Calculated properties

Calculations on the gas-phase dissociative ionization e⁻ + SiMe2(OMe) → SiMe2 + OCH3⁺ (rearranged) + 2 e⁻ with CCSD(T)//ωB97X-D3(BJ) (remark: not checked against measurements) yield a minimum energy thermochemically required for the reaction at 0 K of 10.92 eV.
Calculations on the dissociation of an isolated PdF2 molecule into PdF and F⁻ upon capture of a free electron with r2SCAN-D4//ωB97X-D3(BJ) (remark: not checked against measurements; a ground state's spin is unsure) yield a minimum energy thermochemically required for the reaction at 0 K of 0.21 eV.
With CCSD(T)//ωB97X-D3(BJ), we obtain for the polar dissociation of an isolated BCl2(OH2) molecule to BCl(OH2)⁺ and Cl⁻ by electron impact (remark: not checked against measurements) a minimum energy thermochemically required for the reaction at 0 K of 7.48 eV.
Calculations on the gas-phase dissociative ionization e⁻ + TiCpF3 → TiF3 + Cp⁺ + 2 e⁻ with r2SCAN-D4//ωB97X-D3(BJ) (remark: not checked against measurements) yield a minimum energy thermochemically required for the reaction at 0 K of 11.47 eV.
With r2SCAN-D4//ωB97X-D3(BJ), we obtain for the electron-attachment-induced fragmentation of vapor-phase GeCl3(NiPr2) into GeCl2(NiPr2)⁻ and neutral Cl (remark: not checked against measurements) a minimum energy thermochemically required for the reaction at 0 K of 0.77 eV.
With PBE0-D3(BJ)//ωB97X-D3(BJ), we obtain for the gas-phase dissociative electron attachment e⁻ + n-C6H14 → CH3CH2CHCH2CH2CH3⁻ + H (parent molecule: hexane) (remark: not checked against measurements) a minimum energy thermochemically required for the reaction at 0 K of 4.15 eV.
Calculations on the gas-phase ion-pair formation e⁻ + AlH(OH) → AlH⁺ + OH⁻ + e⁻ with r2SCAN-D4//ωB97X-D3(BJ) (remark: not checked against measurements) yield a minimum energy thermochemically required for the reaction at 0 K of 10.65 eV.
Calculations on the gas-phase dissociative ionization e⁻ + B(NHMe)3 → B(NHMe)2⁺ + NHMe + 2 e⁻ with CCSD(T)//ωB97X-D3(BJ) (remark: not checked against measurements) yield a minimum energy thermochemically required for the reaction at 0 K of 10.43 eV.
With r2SCAN-D4//ωB97X-D3(BJ), we obtain for the gas-phase ion-pair formation e⁻ + Rh(acac)(chd) → Rh(chd)⁺ + acac⁻ + e⁻ (acac: acetylacetonato, chd: 1,3-cyclohexadiene) (remark: not checked against measurements) a minimum energy thermochemically required for the reaction at 0 K of 7.72 eV.
With ωB97M-V//ωB97X-D3(BJ), we obtain for the gas-phase dissociative ionization e⁻ + RuCpCl → RuCl⁺ + Cp + 2 e⁻ (remark: not checked against measurements; unsure, as CCSD(T) disagrees) a minimum energy thermochemically required for the reaction at 0 K of 12.53 eV.
With B2GP-PLYP-D3(BJ)//ωB97X-D3(BJ), we obtain for the polar dissociation of an isolated AlHF molecule to AlH⁺ and F⁻ by electron impact (remark: not checked against measurements) a minimum energy thermochemically required for the reaction at 0 K of 10.06 eV.
Calculations on the gas-phase dissociative ionization e⁻ + RhCp(CO)(PH3) → Rh(CO)(PH3)⁺ + Cp + 2 e⁻ with r2SCAN-D4//ωB97X-D3(BJ) (remark: not checked against measurements; a ground state's spin is unsure) yield a minimum energy thermochemically required for the reaction at 0 K of 10.64 eV.
Calculations on the gas-phase ion-pair formation e⁻ + InH3(OMe2) → InH2(OMe2)⁺ + H⁻ + e⁻ with PBE0-D3(BJ)//ωB97X-D3(BJ) (remark: not checked against measurements) yield a minimum energy thermochemically required for the reaction at 0 K of 8.00 eV.
Calculations on the OH⁺ + MoF + 2e⁻ fragmentation channel of gas-phase MoF(OH) under electron impact with ωB97M-V//ωB97X-D3(BJ) (remark: not checked against measurements) yield a minimum energy thermochemically required for the reaction at 0 K of 17.14 eV.
Calculations on the gas-phase dissociative ionization e⁻ + InH(OMe) → InH⁺ + OCH3 + 2 e⁻ with PBE0-D3(BJ)//ωB97X-D3(BJ) (remark: not checked against measurements) yield a minimum energy thermochemically required for the reaction at 0 K of 9.65 eV.
Calculations on the gas-phase dissociative ionization e⁻ + SnH3(SiH3) → SnH3 + SiH3⁺ + 2 e⁻ with r2SCAN-D4//ωB97X-D3(BJ) (remark: not checked against measurements) yield a minimum energy thermochemically required for the reaction at 0 K of 10.99 eV.
Calculations on the gas-phase dissociative ionization e⁻ + PH(iPr) → P(iPr) + H⁺ + 2 e⁻ with PBE0-D3(BJ)//ωB97X-D3(BJ) (remark: not checked against measurements) yield a minimum energy thermochemically required for the reaction at 0 K of 16.78 eV.
Calculations on the gas-phase dissociative ionization e⁻ + PtMe3(OH) → PtMe2(OH) + CH3⁺ + 2 e⁻ with ωB97M-V//ωB97X-D3(BJ) (remark: not checked against measurements) yield a minimum energy thermochemically required for the reaction at 0 K of 11.81 eV.
Calculations on the gas-phase electron-impact dissociative ionization e + TaH3 → TaH2⁺ + H + 2e with r2SCAN-D4//ωB97X-D3(BJ) (remark: not checked against measurements) yield a minimum energy thermochemically required for the reaction at 0 K of 10.60 eV.
With PBE0-D3(BJ)//ωB97X-D3(BJ), we obtain for the gas-phase dissociative ionization e⁻ + RuOF2 → RuF2⁺ + O + 2 e⁻ (remark: not checked against measurements) a minimum energy thermochemically required for the reaction at 0 K of 14.23 eV.
With r2SCAN-D4//ωB97X-D3(BJ), we obtain for the gas-phase electron-impact dissociative ionization e + AgCl(NH3) → Ag(NH3)⁺ + Cl + 2e (remark: not checked against measurements) a minimum energy thermochemically required for the reaction at 0 K of 10.26 eV.
Calculations on the gas-phase dissociative ionization e⁻ + AlH2(NEtMe2) → AlH(NEtMe2)⁺ + H + 2 e⁻ with CCSD(T)//ωB97X-D3(BJ) (remark: not checked against measurements) yield a minimum energy thermochemically required for the reaction at 0 K of 8.64 eV.
Calculations on the gas-phase dissociative electron attachment e⁻ + AlMe(OSiH3) → AlMe + SiH3O⁻ with PBE0-D3(BJ)//ωB97X-D3(BJ) (remark: not checked against measurements) yield a minimum energy thermochemically required for the reaction at 0 K of 1.17 eV.
Calculations on the gas-phase dissociative electron attachment e⁻ + WF5(NEtMe) → WF4(NEtMe)⁻ + F with PBE0-D3(BJ)//ωB97X-D3(BJ) (remark: not checked against measurements) yield a minimum energy thermochemically required for the reaction at 0 K of 3.08 eV.
With PBE0-D3(BJ)//ωB97X-D3(BJ), we obtain for the gas-phase ion-pair formation e⁻ + BCl2(NEt2) → BCl2⁻ + NEt2⁺ (rearranged) + e⁻ (remark: not checked against measurements) a minimum energy thermochemically required for the reaction at 0 K of 9.17 eV.
With CCSD(T)//ωB97X-D3(BJ), we obtain for the gas-phase dissociative ionization e⁻ + AlCl(NMe3) → Al(NMe3) + Cl⁺ + 2 e⁻ (remark: not checked against measurements) a minimum energy thermochemically required for the reaction at 0 K of 18.07 eV.
Calculations on the gas-phase ion-pair formation e⁻ + SiH2Et2 → SiH2Et⁻ + C2H5⁺ + e⁻ with PBE0-D3(BJ)//ωB97X-D3(BJ) (remark: not checked against measurements) yield a minimum energy thermochemically required for the reaction at 0 K of 10.53 eV.
Calculations on the ionizing collision of an electron with a free CHFBrI molecule producing CHFI + Br⁺ + 2e with PBE0-D3(BJ)//ωB97X-D3(BJ) yield a minimum energy thermochemically required for the reaction at 0 K of 14.45 eV.
Calculations on the gas-phase dissociative ionization e⁻ + MoCl3(PMe3)2 → MoCl3(PMe3) + PMe3⁺ + 2 e⁻ with ωB97M-V//ωB97X-D3(BJ) (remark: not checked against measurements; a ground state's spin is unsure) yield a minimum energy thermochemically required for the reaction at 0 K of 9.28 eV.
With ωB97M-V//ωB97X-D3(BJ), we obtain for the SiH3⁺ + B(SiH3) + 2e⁻ fragmentation channel of gas-phase B(SiH3)2 under electron impact (remark: not checked against measurements; a structure keeps a stray imaginary mode) a minimum energy thermochemically required for the reaction at 0 K of 11.27 eV.
With B2GP-PLYP-D3(BJ)//ωB97X-D3(BJ), we obtain for the gas-phase ion-pair formation e⁻ + CFI → CF⁺ + I⁻ + e⁻ (remark: not checked against measurements) a minimum energy thermochemically required for the reaction at 0 K of 8.16 eV.
Calculations on the gas-phase ion-pair formation e⁻ + NbMe5 → NbMe4⁺ + CH3⁻ + e⁻ with PBE0-D3(BJ)//ωB97X-D3(BJ) (remark: not checked against measurements) yield a minimum energy thermochemically required for the reaction at 0 K of 8.02 eV.